GeSe, two-dimensional crystal, in-plane ε_xx = ε_yy = -2% by PET-OMat-S (machine-learned potential) (remark: doubtful: it relaxed to a cell whose proportions differ from the given one's by over 8%; without LO-TO splitting) => top optical phonon 227 cm⁻¹
ordered Mg0.25Zn0.75S [P3m1], biaxially strained by +2% in the (0001) plane by MACE-MPA-0+D3(BJ) (machine-learned potential) => lowest optical phonon at the zone centre (negative if imaginary) 51.54 cm⁻¹